According to PET-OMat-S (machine-learned potential), ZnCoO2 in Pmmm (remark: doubtful) has a bulk elastic modulus of 163 GPa.

According to PET-OMat-S (machine-learned potential), tetragonal PtFe₆Ni₇ in P4/mmm has a wavenumber of the lowest-lying optical phonon at the Brillouin zone centre (negative if imaginary) of 42.86 1/cm.

According to r²SCAN, trigonal LaTiNbO₆ in P3̄1c has a V/N of 13.5 Å3/atom.

At the rev-vdW-DF2 level, monoclinic VMo₂PtTe₈ in P2/m shows a heat of formation of -0.14 eV/atom.